## VNb2TaO10 (Pm, monoclinic), [010] axis strained uniaxially by -1.2%
PET-OMat-S+D3(BJ) (machine-learned potential) results
strain energy: 1.329 meV/atom
stress along the uniaxial loading direction (positive for tension): -2.543 GPa

## cubic TiSrO3, [111] axis strained uniaxially by +1.6%
DFT (PBEsol) results
strain energy: 2.483 meV/atom
stress along the uniaxial loading direction (positive for tension): 4.426 GPa

## GaTlMg10 (C2, monoclinic), under biaxial strain of -4.5% in the (001) plane
LAK results
remark: doubtful
strain energy: 19.80 meV/atom

## PtCo5Ti4 (P4/mmm, tetragonal), under biaxial strain of +2% in the (001) plane
DFT (PBE) results
remark: doubtful
strain energy: 9.384 meV/atom

## RuCo2Ni2Si10 (R-3m), -2% biaxial strain in the (0001) plane
SevenNet-0 (machine-learned potential) results
strain energy: 4.277 meV/atom
mean in-plane stress (negative in compression): -2.607 GPa

## Tl2CdGeTe4 (I-42m), +2% uniaxial strain along [001]
DFT (r2SCAN) results
strain energy: 1.809 meV/atom
stress along the uniaxial loading direction (positive for tension): 0.949 GPa

## AlNiPtAs (Pmn21, orthorhombic), under biaxial strain of +1.5% in the (001) plane
PET-MAD-S 1.6 (machine-learned potential) results
strain energy: 2.268 meV/atom
mean in-plane stress (negative in compression): 1.603 GPa

## Ir3CoHf4Sb4 (P-43m, cubic), [111] axis strained uniaxially by +1.5%
MACE-MPA-0 (machine-learned potential) results
strain energy: 2.499 meV/atom
stress along the uniaxial loading direction (positive for tension): 2.639 GPa

## Si9Ge3N16 (P1, triclinic), under biaxial strain of -1% in the (100) plane
DFT (PBE) results
strain energy: 3.031 meV/atom
mean in-plane stress (negative in compression): -4.362 GPa

## Ni4PdPtFe2 (Amm2, orthorhombic), -1.5% strain along [001], no Poisson relaxation
EAM (force field) results
strain energy: 1.775 meV/atom
stress along the uniaxial loading direction (positive for tension): -3.218 GPa

## VLi8O6 (R-3, rhombohedral), under biaxial strain of +2.25% in the (0001) plane
CHGNet 0.3.0 (machine-learned potential) results
strain energy: 4.279 meV/atom
mean in-plane stress (negative in compression): 3.495 GPa

## tetragonal perovskite ZrSrO3, [001] axis strained uniaxially by +1.6%
MACE-MPA-0 (machine-learned potential) results
strain energy: 3.090 meV/atom
stress along the uniaxial loading direction (positive for tension): 4.211 GPa

## NiCo7Fe2 (P3m1, trigonal), biaxially strained by +4.5% in the (0001) plane, cell otherwise fixed
SevenNet-l3i5 (machine-learned potential) results
strain energy: 46.81 meV/atom
mean in-plane stress (negative in compression): 11.06 GPa

## MoS2, nanosheet, ε_biax = -1% in plane
DFT (PBEsol) results
strain energy: 2.938 meV/atom
average in-plane stress σ2D (+ tensile, − compressive): -1.530 N/m

## calcite-type FeCO3, biaxially strained by +1.6% in the (0001) plane, cell otherwise fixed
SevenNet-l3i5 (machine-learned potential) results
strain energy: 4.637 meV/atom
mean in-plane stress (negative in compression): 4.383 GPa

## Ag3Zn3CdSn (Pmm2), +1.6% biaxial strain in the (100) plane, other dimensions held
MACE-MPA-0 (machine-learned potential) results
strain energy: 4.171 meV/atom
mean in-plane stress (negative in compression): 2.072 GPa

## Al2NP (P-4m2, tetragonal), under biaxial strain of +2.4% in the (110) plane
PET-OMAD-S (machine-learned potential) results
strain energy: 9.796 meV/atom
mean in-plane stress (negative in compression): 4.134 GPa

## Ge3Si5 (P3m1, trigonal), under biaxial strain of -1.5% in the (0001) plane
Tersoff (force field) results
strain energy: 6.061 meV/atom
mean in-plane stress (negative in compression): -3.171 GPa

## Si4CGe3 (Pm, monoclinic), [001] axis strained uniaxially by +2.4%
PET-MAD-S 1.6 (machine-learned potential) results
strain energy: 6.817 meV/atom
stress along the uniaxial loading direction (positive for tension): 4.835 GPa

## tetragonal ZrO2, [001] axis strained uniaxially by +2.4%
rigid-ion Morse (force field) results
remark: doubtful: this method may have relaxed the cell to another structure than the given one
strain energy: 12.21 meV/atom
stress along the uniaxial loading direction (positive for tension): 14.66 GPa

## Ni3Pd3FeMn (Amm2, orthorhombic), under biaxial strain of +3% in the (001) plane
PET-OMat-S (machine-learned potential) results
strain energy: 12.29 meV/atom
mean in-plane stress (negative in compression): 4.712 GPa

## SnCdO3 (R32, rhombohedral), under biaxial strain of +1% in the (11-20) plane
DFT (PBE) results
strain energy: 1.343 meV/atom
mean in-plane stress (negative in compression): 1.754 GPa

## zeta′-SnAu5, under biaxial strain of -0.75% in the (0001) plane
DFT (r2SCAN) results
remark: doubtful: the k-mesh, or the interpolation on it, may be too coarse
strain energy: 1.005 meV/atom
mean in-plane stress (negative in compression): -1.264 GPa

## Ru2Cu3NaS6 (C2/m, monoclinic), +1.12% [100]/[010] shear strain
PET-OMat-S (machine-learned potential) results
strain energy: -0.854 meV/atom
shear component of the stress tensor: -0.070 GPa